First-principles data

[rSCAN] Pt3ISn2N in R3m (remark: doubtful: it includes the strain energy of another functional's geometry): E_form = 0.07 eV per atom
[r²SCAN] GeSnS2Se2, two-dimensional crystal: average distance from each atom to its closest neighbor = 2.503 Å, thickness excluding van der Waals radii = 3.107 Å, length of lattice vector a = 3.638 Å, unit-cell edge length b = 6.300 Å, average Ge-site bond length (6 nearest neighbors) = 2.516 Å
[GGA-PBE] ordered MgSi0.25Ge0.75 in Amm2: near-Fermi-level density of states (DOS, window half-width ≈ 0.2 eV) = 0.367 states/eV per atom
[GGA-PBEsol] K3W4O12 in Im-3m: incompressibility = 228 GPa
[PET-OMAD-S (machine-learned potential)] B2 YRh, under uniaxial strain of -2.25% in the [001] direction (remark: without LO-TO splitting): maximum zone-center phonon frequency (no LO-TO splitting) = 150 1/cm
[GGA-PBEsol] CaMn2Sb2 in P-3m1, -0.8% biaxial strain in the (0001) plane (remark: doubtful): near-Fermi-level density of states (DOS, window half-width ≈ 0.2 eV) = 0.328 states/eV per atom
[GGA-PBEsol] ordered In0.5Al0.5Bi in R3m, at the lattice parameters of InAlSb2: average distance from each atom to its closest neighbor = 2.708 Å, average Bi-site bond length (4 nearest neighbors) = 2.748 Å
[GGA-PBE] GeSiO4 in P21, +0.75% biaxial strain in the (001) plane: length of lattice vector a = 5.118 Å, unit-cell edge length b = 5.154 Å, c-axis lattice parameter = 7.137 Å, ρ = 2.906 g/cm^3, average distance from each atom to its closest neighbor = 1.673 Å, shortest Ge–X distance (X in the first shell) = 1.753 Å
[RPBE] NiCuAl2 in P-6m2: computed band gap = 0.00 eV
[GGA-PBEsol] rutile SnO2 in P42/mnm, +1% uniaxial strain along [001]: computed band gap = 0.81 eV; vs lab value: unstrained SnO2 (P42/mnm): band gap = 3.6 eV (0 K)
[GGA-PBEsol] Li2TaPO6 in P4/m, at 4 GPa: computed band gap = 1.90 eV
[LDA] beta-silicon nitride in P63/m: ΔE relative to P31c = -2.45 meV atom⁻¹
[PET-OMat-S (machine-learned potential)] Al4P3As in Pm: V/N = 21.5 Å³ per atom
[HSE06@PBE] Ag2TaNbO6 in R-3, +1% uniaxial strain along [0001]: computed minimum direct band gap = 3.477 eV
[GGA-PBEsol] PdNi5Al6 in C2/m, +1.5% biaxial strain in the (010) plane: distance from nickel to the furthest atom in its first coordination sphere = 2.544 Å, lattice strain perpendicular to the (010) planes = -1.807 %
[LDA] Li2TaSbO6 in R3, (0001)-plane biaxial strain: +0.5%: lattice strain perpendicular to the (0001) planes = -0.339 %